r²SCAN+rVV10 with HSE06 band edges gives the Hf_i defect in Tl2HfSe3 [#11] (remark: further charges may be stable) a unpaired electrons (charge +4) of 0.00, a unpaired electrons (charge +3) of 1, a unpaired electrons (charge +2) of 0.00 and a unpaired electrons (charge +1) of 1.

r²SCAN with HSE06 band edges gives the N_Ga defect in GaAlN2 [#26] (under the most favorable growth conditions for the defect) a formation energy with Fermi level at valence band top (charge +2) of 6.14 eV, a formation energy with Fermi level at valence band top (charge +1) of 7.06 eV, a formation energy with Fermi level at valence band top (charge 0) of 9.28 eV, a formation energy with Fermi level at valence band top (charge -1) of 11.60 eV and a formation energy with Fermi level at valence band top (charge -2) of 15.29 eV.

hybrid DFT (HSE06) gives the Cs2WS4(100) surface [#62] (top layer CsS2, then S, a half layer of W and CsS, from the bulk band edges) an electron affinity of 3.21 eV.

r²SCAN+rVV10 with HSE06 band edges predicts that interstitial H in zinc-blende CdSe [F-43m] (in the growth that favours it most) has a formation energy with Fermi level in mid gap of 1.45 eV.

r²SCAN+rVV10 predicts that the Cs2Ge2Se5(010) surface [#15] (top layer Se, then 2 Se) has a filled surface states above valence top of 0.18 eV and a tensile surface stress averaged over directions of 0.1 N/m.

r²SCAN+U predicts that the CaNi3O4(110) surface [#223] (top layer a half layer of CaO2, then Ni) has an outer atoms move out from slab middle (Ca) of -0.11 Å.

r²SCAN with HSE06 band edges predicts that Sr on In's site in brownmillerite Sr2In2O5 [Ima2] (site 4b at 0.25 0.56 0.03) (remark: further charges may be stable) has a zero phonon line (electron capture at charge 0) of 1.66 eV, a relaxation energy (electron capture at charge 0) of 1.24 eV, a mean phonon energy (electron capture at charge 0) of 46 meV, a lower bound on the Huang Rhys factor (electron capture at charge 0) of 26.8 and a classical barrier to nonradiative capture (electron capture at charge 0) of 0.04 eV.

DD-RSH-CAM predicts that the Al_Zn defect in AgZn2GaSe4 [#121] has a transition level above valence band (+1/0) of 2.36 eV and a transition level below conduction band (+1/0) of 0.02 eV.

hybrid DFT (HSE06) gives the V_Ca defect in CaCuSb [#194] a transition level above valence band (0/-1) of 0.00 eV, a transition level below conduction band (0/-1) of 0.29 eV, a transition level above valence band (-1/-2) of 0.02 eV and a transition level below conduction band (-1/-2) of 0.27 eV.

hybrid DFT (HSE06) gives the Ho7PtI12(11-20) surface [#148] (top layer I, then I, from the bulk band edges) (remark: 4f levels left out) an electron affinity of 3.33 eV.

DFT (r2SCAN) predicts that the Mg5Zn(100) surface [#123] (top layer Mg2Zn, then 3 Mg) has a work function of 3.74 eV.

DFT (r2SCAN) gives the CsNb(PO4)2(001) surface [#12] (top layer a half layer of Cs, then O) an outer atoms move out from slab middle (Cs) of -0.33 Å.

DFT (r2SCAN) predicts that a neutral O vacancy in GdNbO4 [C2/c] (site 8f at 0.24 0.47 0.2, O-rich) has a unrelaxed formation energy of 6.21 eV and a change of net moment of 0.0 μB.

DFT (r2SCAN) predicts that the (10-12) surface of BaZnSn [P63/mmc] (ending in ZnSn over 2 Ba) has a tensile surface stress averaged over directions of 0.3 N/m.

r²SCAN+rVV10 with HSE06 band edges gives the Sb_i defect in BiSbTe3 [#160] (under the most favorable growth conditions for the defect) (remark: further charges may be stable) a formation energy with Fermi level at valence band top (charge +3) of 0.34 eV and a formation energy with Fermi level at valence band top (charge -1) of 2.81 eV.

r²SCAN+rVV10 gives a self-localized hole in MgCd4S5 [#82] (remark: no self-trapped carrier was found) a trapping energy of 0.00 eV.